Simulation summary

Within r2SCAN+rVV10, monoclinic InSn$_{5}$Se$_{6}$ (C2/m, #12) is found to have an interband ε2 (3 eV) of 18 and an interband ε2 (5 eV) of 4.7.